Calculated properties

[r²SCAN] β-Ga2O3 (C2/m), Li on Ga's site next to N on O's site, charge +3, at a 4-fold site of Ga and a 3-fold site of O, C1 symmetry: ⟨d(N–O)⟩ over 2 O neighbors of the defect N = 1.248 angstrom, shortest Li–O bond length at the defect = 1.726 angstrom, total spin moment m_spin = 0 μ_B
[RPBE at r2SCAN's lattice] Mg1 O1 (No. 225), nitrogen incorporated on the oxygen sublattice (NO), q = +4, point group Cs: ⟨d(N–O)⟩ over 2 O neighbors of the defect N = 1.415 angstrom